gas-phase dissociation GaMe3(NHMe2) → GaMe3 + HNMe2
functional: PBE0-D3(BJ)//ωB97X-D3(BJ)
remark: not checked against measurements
bond strength (BDE, 0 K): 0.84 eV

intermetallic Pd₅In₃ in Pbam, r2SCAN cell and atomic positions, with b > a > c
functional: r2SCAN + SOC + Boltzmann transport with a constant mean free path
remark: the same calculation in r2SCAN missed its lab check; the mean Hall coefficient's sign depends on the scattering that is assumed
ordinary R_H (B ∥ a, B → 0, 295 K): -2.28 ×10⁻¹⁰ m³/C
ordinary R_H (B ∥ b, B → 0, 295 K): -3.64 ×10⁻¹⁰ m³/C
ordinary part of the weak-field Hall coefficient at 295 K for H//c (R_H < 0 if electron-like): -0.594 ×10⁻¹⁰ m³/C
directional mean of the ordinary Hall coefficient for ω_cτ ≪ 1 at 295 K (R_H < 0 for electrons): -2.17 ×10⁻¹⁰ m³/C

reaction Cu(acac)2* → Cu(CH3C(O)CHC(CH2)O)(acac)* + H* on Al-terminated θ-CuAl2(001) precovered with 2.7 C2H5 per nm², 1.83 nm² cell, acac: acetylacetonate
functional: harmonic transition-state theory on optB88-vdW//rev-vdW-DF2
remark: the same calculation in rev-vdW-DF2 missed its lab check on clean surfaces' barriers; the surface itself rearranges; may be too fast, as any rise to the separated fragments isn't counted
common logarithm of the reaction probability per surface collision from the gas phase at 300 °C, layer blocking not included: 0.0

amorphous HfO2 with 6.7 OH per nm², reaction O-H* + Hf(MeCp)2Me(OMe) → O-Hf(MeCp)2Me* + MeOH (Hf(MeCp)2Me(OMe) = methoxo(methyl)bis(methylcyclopentadienyl)hafnium) at a full inhibitor layer of bis(dimethylamino)dimethylsilane (bound by SiMe2(NMe2)2 + H* → SiC4H12N* + C2H7N; 1.7 per nm²), 1.19 nm² cell
functional: ωB97M-V//r2SCAN+rVV10
remark: not checked against measurements; a surface atom is drawn up, over an unknown barrier; from a constrained structure, not a true saddle; one patch of a glass that a learned potential made
transition-state energy relative to the separated reactants: 0.95 eV
surface reaction barrier starting from the adsorbed state: 1.81 eV
shift of the transition-state energy by the inhibitor, inhibited less uninhibited surface, each at its best site: 1.70 eV

reaction Rh(C2H4)2(Cp)* → Rh(cyclo[CCHCHCHCH])(C2H4)2* + H* on Rh(111) precovered with 5.7 NH per nm², in-plane cell area 1.57 nm²
functional: optB88-vdW//rev-vdW-DF2
remark: the same calculation in rev-vdW-DF2 missed its lab check on clean surfaces' barriers; it binds differently on the clean surface
difference in gas-referenced transition-state energy between the covered and clean surfaces (covered − clean): 0.73 eV

hcp Ru(11-20) with a flat, clean surface, 80 Å² surface cell
functional: PBEsol + Boltzmann transport
remark: the same calculation in r2SCAN missed its lab check
complement of the specularity parameter, 1 - p (0 for specular scattering): 0.617
Δρ·d per surface, thick-film limit, averaged over current directions: 4.77 μΩ cm nm
(ρ − ρ_bulk)·d per surface of a thick film, current parallel to [0001]: 2.54 μΩ cm nm
(ρ − ρ_bulk)·d per surface of a thick film, current parallel to [11̄00]: 7.01 μΩ cm nm
surface diffuseness 1 − p of the unrelaxed structure (0 = fully specular): 0.638
thickness-normalised excess resistivity Δρ·d for one surface of a thick film, 100% diffuse scattering: 7.73 μΩ cm nm

InGaZnO₄ (amorphous, low density, 4.75 g/cm³), O atom (bonded to 2 In, 1 Ga and 1 Zn at 1.86 to 2.56 Å), pristine, quenched model 3
functional: r2SCAN
remark: such values missed their lab check; a learned potential made the glass; the sign means little, as η is near 1
oxygen-17 quadrupolar coupling C_Q: -3.05 MHz
asymmetry parameter η of the electric field gradient tensor: 0.94

bare TiN(100), reaction RuO4 → RuO2* + O* + O* (in which further bonds part too), 1.16 nm² cell
functional: r2SCAN+rVV10
remark: other bonds change too
QTAIM charge of the reacting Ti atom at the transition state: 1.93 e
QTAIM charge of the reacting Ru atom at the transition state: 1.09 e
QTAIM charge of the reacting O atom at the transition state: -1.07 e

Mo(110)/P21/c-ZrO₂(001)/Mo(110) heterostructure in short circuit, 8 cation planes thick, clamped to the polar phase's lattice, twofold axis a along the polar phase's long axis, bcc Mo strained to fit the film, abrupt single-domain model
functional: TASK on r2SCAN+rVV10 geometries
remark: the same calculation in HSE06 missed its lab check
mean electron SBH of the two contacts: 1.25 eV
p-type SBH (average of both contacts): 3.70 eV

bare anatase TiO₂(101) surface, etch step HF(g) → F (on 1 Ti) + H (on 1 O) (HF splitting its H-F bond, starting over Ti and O), surface area of 1.16 nm² per cell
functional: HSE06-D3(BJ)//r2SCAN+rVV10
remark: not checked against measurements
E(TS) − E(adsorbed state): 0.24 eV
transition-state energy relative to the separated reactants: -0.32 eV
reverse reaction barrier: 0.76 eV

Pt(acac) adsorbed on Si-terminated PtSi(011) (axes b < a < c), acac: acetylacetonate
functional: rev-vdW-DF2
net Bader charge of the adsorbate: -1.80 e
adsorbate-induced work function change, one adsorbate per 1.58 nm²: -0.62 eV
highest-frequency harmonic mode of the adsorbate: 3077 cm⁻¹

Si₂₇C₁₈O₄₅H₅₄ model of organosilicate glass (SiCOH) with a methyl-to-silicon ratio of 2:3, reaction Si-CH3 + HF → Si-F + CH4 of one molecule with one Si-CH3 bond, representative scissile bond of 1.83 Å, attacked Si center bearing 3 O and 1 C, departing C bearing 3 H and 1 Si, angled 108°, 111° and 113° from that bond
functional: PBE0-D3(BJ) on r2SCAN+rVV10 geometries
remark: the glass is a bond-switching model
calculated zone-center band gap of the bare supercell before adding the molecule: 7.97 eV
calculated Γ-point electronic gap of the cell in the initial state (molecule in place, not yet reacted): 8.03 eV
calculated HOMO–LUMO gap of the transition-state cell at Γ: 7.91 eV
calculated E_g (supercell, Γ, product state): 7.95 eV